First-principles data

magnesium zinc sulfide Mg2ZnS3 (space group Immm), neutral antisite zinc on the sulfur sublattice (site 2 of 2), 30-atom simulation cell, with respect to the elemental phases | GGA-PBE | formation energy 4.5 eV
Al2AsSb (space group P3m1), neutral antimony monovacancy, 36-atom simulation cell, with respect to the elemental phases | SevenNet-0+D3(BJ) (machine-learned potential) | formation energy 1.9 eV
magnesium cadmium telluride Mg3CdTe4 (space group P-43m), neutral cadmium self-interstitial, 32-atom simulation cell, with respect to the elemental phases | MACE-MPA-0 (machine-learned potential) | formation energy 1.8 eV
LaZnPO (space group P4/nmm), neutral P vacancy, under -2.4% of biaxial strain in the (001) plane (on the ordered crystal's own axes), 32-atom cell, from the pure elements | GGA-PBE (remark: doubtful) | formation energy 2.2 eV
indium gallium aluminum arsenide In2Ga2AlAs5 (space group R3m), neutral antisite indium on the arsenic sublattice (next to 1 Al and 3 In), 40-atom simulation cell, with respect to the elemental phases | r²SCAN+D3(BJ) (remark: doubtful: it includes the strain energy of another functional's geometry) | formation energy 2.5 eV
In7AlAs6Sb2 (space group Pm), neutral In vacancy (site 1 of 7), 32-atom cell, from the pure elements | GGA-PBEsol | formation energy 2.9 eV
cadmium tin telluride CdSn2Te3 (space group P-3m1), neutral antisite tin on the cadmium sublattice, 24-atom simulation cell, with respect to the elemental phases | PET-OMAD-S (machine-learned potential) | formation energy 0.0 eV
titanium vanadium carbide TiVC2 (space group R-3m), neutral carbon self-interstitial, 28-atom simulation cell, with respect to the elemental phases | revPBE (remark: doubtful: it includes the strain energy of another functional's geometry) | formation energy 3.3 eV
strontium calcium silicide Sr3CaSi8 (space group R32), neutral silicon monovacancy (site 2 of 2), 24-atom simulation cell, with respect to the elemental phases | BLYP (remark: doubtful: it includes the strain energy of another functional's geometry) | formation energy 0.5 eV
Pt-Cu-Al compound PtCuAl3 (space group P3m1), neutral platinum self-interstitial, 30-atom simulation cell, with respect to the elemental phases | LDA (remark: doubtful: it includes the strain energy of another functional's geometry) | formation energy -1.8 eV
Sb6SSe4Te4 (space group Cm), neutral S interstitial, 30-atom cell, from the pure elements | r²SCAN+D3(BJ) | formation energy 1.0 eV
Li-Au compound Li3Au (space group Fm-3m), neutral lithium monovacancy (next to 4 Au and 4 Li), gold-rich, 32 atoms/cell | PBE+D3 (remark: doubtful: it includes the strain energy of another functional's geometry) | formation energy 0.1 eV
niobium tungsten molybdenum selenide NbWMo2Se8 (space group P-6m2), neutral antisite tungsten on the molybdenum sublattice, 36-atom simulation cell, with respect to the elemental phases | MACE-MPA-0 (machine-learned potential) (remark: doubtful: it includes the strain energy of another functional's geometry) | formation energy 0.4 eV
lithium tantalum niobium oxide Li2TaNbO6 (space group R3), neutral antisite lithium on the tantalum sublattice, 40-atom simulation cell, with respect to the elemental phases | SevenNet-l3i5 (machine-learned potential) | formation energy 12.1 eV
Ti4Si3Ge (space group P2/m), neutral titanium monovacancy (site 2 of 2), 32-atom simulation cell, with respect to the elemental phases | GGA-PBEsol | formation energy 1.9 eV
tungsten sulfide WS2, neutral antisite tungsten on the sulfur sublattice in a sheet, tungsten-rich, 36 atoms/cell | LDA | formation energy 5.9 eV
hafnium niobium sulfide HfNbS4 (space group P-3m1), neutral sulfur monovacancy (next to 3 Hf), 24-atom simulation cell, with respect to the elemental phases | PET-OMat-S (machine-learned potential) (remark: doubtful: it includes the strain energy of another functional's geometry) | formation energy 3.3 eV
indium gallium aluminum nitride In2GaAlN4 (space group I-4), neutral antisite indium on the aluminum sublattice, (001) biaxial strain ε = +1.5%, 32-atom cell, relative to the pure elements | GGA-PBEsol | formation energy 3.3 eV
Y-Th compound YTh3 (space group Pm-3m), neutral thorium monovacancy, thorium-rich, 32 atoms/cell | MACE-MPA-0 (machine-learned potential) | formation energy 1.9 eV
CuP2 (space group P21/c), neutral Cu interstitial, 24-atom cell, P-rich | LDA (remark: doubtful: it includes the strain energy of another functional's geometry) | formation energy 1.7 eV
tungsten iridium oxide WIrO4 (space group I41md), neutral tungsten monovacancy, 24-atom simulation cell, with respect to the elemental phases | r²SCAN+SOC (remark: doubtful: it includes the strain energy of another functional's geometry) | formation energy 3.3 eV
GaAl3O6 (space group Pm), neutral H interstitial, 30-atom cell, from the pure elements | GGA-PBEsol | formation energy 2.7 eV
Li3AgBe4P4 (space group I4mm), neutral Be-on-P antisite (site 3 of 3), 24-atom cell, from the pure elements | PBEsol+D3 (remark: doubtful: it includes the strain energy of another functional's geometry) | formation energy 2.8 eV
magnesium cadmium zinc oxide MgCdZnO3 (space group P21), neutral antisite zinc on the cadmium sublattice, 24-atom simulation cell, with respect to the elemental phases | revPBE (remark: doubtful: it includes the strain energy of another functional's geometry) | formation energy -1.0 eV